Calculated properties

According to r²SCAN+rVV10, the band of the wag of CH2 bonded to C and N (mixed with the umbrella of CH3 bonded to C; one mode per cell) at the reacting site after the step Si-H* + Hf(NEtMe)4 → Si-NEtMe* + HfH(NEtMe)3 on H-passivated Si(100)-2×1 surface made up of H–Si–Si–H dimers (cell covering 1.2 square nanometres) (remark: not checked against measurements; this method's intensities are noisy on Si and Ge, and weak ones by twofold or more; the product may have lower forms) has an IR intensity per cell from the dynamic dipole normal to the surface of 0.7 km/mol.
According to rev-vdW-DF2, the band of the rock of CH3 bonded to Si (the highest in wavenumber of 3 such; 3 modes per cell) at the reacting site after the step O-H* + SiMe3(NMe2) → O-SiMe3* + HNMe2 on dehydrated a-SiO2 with 1.4 free OH groups per nm² and strained, exposed Si atoms (cell covering 1.5 square nanometres) (remark: not checked against measurements; one small patch, and a learned potential made the glass; the product may have lower forms) has an IR intensity per cell from the dynamic dipole normal to the surface of 69 km/mol.